Computed values

Compound & Space group & Method & Remark & Calculated density [g/cm^3] \\
\hline
AlGa$_2$Sb$_3$ & I$\bar{4}$m2 & PBEsol & doubtful & 5.105 \\